First-principles data

C2/c LuNbO4(110) on Pmn21 AgCd2GaS4(100) was studied in r2SCAN+rVV10, where its interfacial work of separation equals 0.882 J/m^2, its shortest interatomic distance across the interface equals 2.28 Å and its interface dipole potential step ΔV equals -1.74 eV.
antimony trisulfide (101) with a RbAgO (110) overlayer was studied in r2SCAN+rVV10, where its interfacial work of separation equals 0.272 J/m^2, its shortest interatomic distance across the interface equals 2.87 Å and its interface dipole potential step ΔV equals -1.47 eV.
Cd2GeAs4 (100) with a thallium antimony telluride (0001) overlayer was studied in r2SCAN+rVV10, where its interfacial work of separation equals 0.543 J/m^2, its shortest interatomic distance across the interface equals 2.90 Å and its interface dipole potential step ΔV equals -1.19 eV.
Within r2SCAN+rVV10, barium oxide (100) with a CaMg2Sb2 (0001) overlayer is found to have an interfacial work of separation of 1.01 J/m^2, a shortest interatomic distance across the interface of 2.01 Å and an interface dipole potential step ΔV of 2.38 eV.
Within r2SCAN+rVV10, AlGaN2 (010) [wurtzite (10-10)] with a palladium silicide (10-10) overlayer (remark: this method failed a lab check: work of separation) is found to have an interfacial work of separation of 2.23 J/m^2.
Within r2SCAN+rVV10, magnesium fluoride (100) with a thulium (0001) overlayer (remark: this method failed a lab check: work of separation) is found to have an interfacial work of separation of 1.05 J/m^2.
Within r2SCAN+rVV10, yttrium fluoride (101) with a praseodymium oxysulfide (0001) overlayer is found to have an interfacial work of separation of 1.09 J/m^2, a shortest interatomic distance across the interface of 2.23 Å and an interface dipole potential step ΔV of -0.792 eV.
I41/amd Sn(110) on P213 PtAl(110), fit 2 was studied in r2SCAN+rVV10, where its interfacial work of separation equals 2.28 J/m^2, its shortest interatomic distance across the interface equals 2.64 Å and its work function of the film minus that of the substrate equals -0.287 eV.
Within r2SCAN+rVV10, aluminum niobate (20-1) with a Zn3Mo2O9 (001) overlayer is found to have an interfacial work of separation of 0.761 J/m^2, a shortest interatomic distance across the interface of 1.91 Å and an interface dipole potential step ΔV of 0.168 eV.
Within r2SCAN+rVV10, I4/mmm ZrH2(112) on Pnna GeAsSe(001), fit 2 (remark: this method failed a lab check: work of separation) is found to have an interfacial work of separation of 1.08 J/m^2.
Within r2SCAN+rVV10, tin dioxide (101) with a KInTe2 (211) overlayer is found to have an interfacial work of separation of 0.965 J/m^2, a shortest interatomic distance across the interface of 2.17 Å and an interface dipole potential step ΔV of -1.28 eV.
magnesium fluoride (101) with a bismuth oxyselenide (112) overlayer, coincidence cell 2 was studied in r2SCAN+rVV10, where its interfacial work of separation equals 0.289 J/m^2, its shortest interatomic distance across the interface equals 2.73 Å and its interface dipole potential step ΔV equals -0.230 eV.
Within r2SCAN+rVV10, I4/mmm In(001) on Pm-3m Sc3InN(100) is found to have an interfacial work of separation of 1.99 J/m^2, a shortest interatomic distance across the interface of 2.65 Å and a work function of the film minus that of the substrate of 0.650 eV.
Within r2SCAN+rVV10, silver (111) on top of wurtzite-type zinc oxide (11−20) (remark: this method failed a lab check: a work of adhesion's change between two substrates) is found to have an interfacial work of separation of 1.09 J/m^2, a Wad (capped at 2γ_metal) of 1.09 J/m^2 and a θc of 96.9 deg.
Within r2SCAN+rVV10, Ca4Sb2O (001) with a zirconium silicate (110) overlayer is found to have an interfacial work of separation of 0.708 J/m^2, a shortest interatomic distance across the interface of 2.30 Å and an interface dipole potential step ΔV of 0.329 eV.
Within r2SCAN+rVV10, Ba3W2O9 (01-12) with an indium tantalate (110) overlayer is found to have an interfacial work of separation of 0.774 J/m^2, a shortest interatomic distance across the interface of 2.14 Å and an interface dipole potential step ΔV of 1.07 eV.
Within r2SCAN+rVV10, CaGa2As2 (10-14) with a Bi2OS2 (001) overlayer is found to have an interfacial work of separation of 0.707 J/m^2, a shortest interatomic distance across the interface of 2.57 Å and an interface dipole potential step ΔV of 0.684 eV.
Within r2SCAN+rVV10, copper indium sulfide (101) with a rubidium hydride (110) overlayer is found to have an interfacial work of separation of 1.14 J/m^2, a shortest interatomic distance across the interface of 1.76 Å and an interface dipole potential step ΔV of -2.98 eV.
lead chlorofluoride (001) with a germanium (100) overlayer was studied in r2SCAN+rVV10, where its interfacial work of separation equals 0.438 J/m^2, its shortest interatomic distance across the interface equals 3.38 Å and its interface dipole potential step ΔV equals -0.653 eV.
Within r2SCAN+rVV10, niobium gallium carbide (0001) with a magnesium (0001) overlayer is found to have an interfacial work of separation of 3.26 J/m^2, a shortest interatomic distance across the interface of 3.06 Å and a work function of the film minus that of the substrate of -0.885 eV.
niobium (110) with a silver (110) overlayer was studied in r2SCAN+rVV10, where its interfacial work of separation equals 2.87 J/m^2, its shortest interatomic distance across the interface equals 2.73 Å and its work function of the film minus that of the substrate equals -0.494 eV.
lead selenide (100) with a lithium zinc phosphide (110) overlayer was studied in r2SCAN+rVV10, where its interfacial work of separation equals 0.460 J/m^2, its shortest interatomic distance across the interface equals 2.52 Å and its interface dipole potential step ΔV equals 0.104 eV.
Within r2SCAN+rVV10, rhombohedral molybdenum disulfide (0001) with a hexagonal lanthanum (0001) overlayer (remark: this method failed a lab check: work of separation) is found to have an interfacial work of separation of 1.40 J/m^2.
body-centered cubic tungsten (110) with a Pd3B (001) overlayer, coincidence cell 2 was studied in r2SCAN+rVV10, where its interfacial work of separation equals 4.34 J/m^2, its shortest interatomic distance across the interface equals 2.18 Å and its work function of the film minus that of the substrate equals 0.0227 eV.